Simulation summary

ordered Sc0.5Al0.5N (space group R-3m) by SevenNet-0 (machine-learned potential) => energy difference ΔE with respect to the P4/mmm ordered configuration -81.33 meV per atom
ordered Sc0.5Ga0.25Al0.25N (space group Imm2) by DFT (r2SCAN) (remark: doubtful: it includes the strain energy of another functional's geometry) => energy difference ΔE with respect to the P4/mmm ordered configuration -29.54 meV per atom
Nb2CN (space group Fd-3m) by LDA (VWN) (remark: doubtful: it includes the strain energy of another functional's geometry) => energy difference ΔE with respect to the P4/mmm ordered configuration -19.22 meV per atom
CoNi3Si8 (cobalt nickel silicide) (space group I4/mmm) by DFT (LDA) => energy difference ΔE with respect to the P4/mmm ordered configuration -5.003 meV per atom
ordered Zr0.25Ti0.75N (space group I4/mmm) by DFT (r2SCAN) (remark: doubtful: it includes the strain energy of another functional's geometry) => energy difference ΔE with respect to the P4/mmm ordered configuration 5.995 meV per atom
CaMgO2 (space group Fd-3m) by rigid-ion Morse (force field) => energy difference ΔE with respect to the P4/mmm ordered configuration -79.86 meV per atom
ordered HfTa0.5Nb0.5C2 (space group Imm2) by DFT (PBE) (remark: doubtful) => energy difference ΔE with respect to the P4/mmm ordered configuration 1.443 meV per atom
Pb3CdTe4 (space group Imma) by DFT (r2SCAN) => energy difference ΔE with respect to the P4/mmm ordered configuration -6.064 meV per atom
ordered Sc0.5Ga0.5N (space group R-3m) by DFT (PBEsol) => energy difference ΔE with respect to the P4/mmm ordered configuration -58.31 meV per atom
ordered PbS0.5Se0.5 (space group Fd-3m) by DFT (PBE) (remark: doubtful: it includes the strain energy of another functional's geometry) => energy difference ΔE with respect to the P4/mmm ordered configuration -8.851 meV per atom
ordered LiBr0.5Cl0.5 (space group Imma) by LAK (remark: doubtful: it includes the strain energy of another functional's geometry) => energy difference ΔE with respect to the P4/mmm ordered configuration -2.310 meV per atom
ordered Ga0.25Sc0.75N (space group Imma) by PET-OMat-S (machine-learned potential) => energy difference ΔE with respect to the P4/mmm ordered configuration -1.097 meV per atom
ordered PbS0.25Se0.75 (space group I4/mmm) by revPBE (remark: doubtful: it includes the strain energy of another functional's geometry) => energy difference ΔE with respect to the P4/mmm ordered configuration 0.065 meV per atom
Rb4HCl3 (space group Imma) by DFT (PBE) (remark: doubtful: it includes the strain energy of another functional's geometry) => energy difference ΔE with respect to the P4/mmm ordered configuration -1.526 meV per atom
ordered Zr0.75Ti0.25N (space group I4/mmm) by LAK (remark: doubtful: it includes the strain energy of another functional's geometry) => energy difference ΔE with respect to the P4/mmm ordered configuration 3.411 meV per atom